Calculated properties

When Ca3In2Ge3O12 garnet is calculated with r2SCANh, the calculated band gap is 4.48 eV.